Si0.5Ge0.5(100) with every Si–Ge dimer saturated by OH (on Si) and H (on Ge), adjacent dimers in a row oppositely oriented, surface Si atom (bonded to O and Ge, and to 2 F of the adsorbate; 0.4 Å below the adsorbate-free surface's top heavy atom) beside reacted F2 (split into 2 × F (on Si)), 0.82 nm⁻² coverage by r2SCAN+rVV10 (remark: one random arrangement of the alloy; other products may be lower) => interatomic distance between bonded Si and O atoms 1.60 Å, interatomic distance between bonded Si and Ge atoms 2.37 Å, shortest surface–adsorbate Si–F distance 1.59 Å, d_max(Si–F_ads) 1.61 Å
θ-Al2O3 (C2/m), Ga on Al's site next to Si on Al's site, charge -1, C1 symmetry by RPBE at r2SCAN's lattice => shortest Si–O bond length at the defect 1.660 Å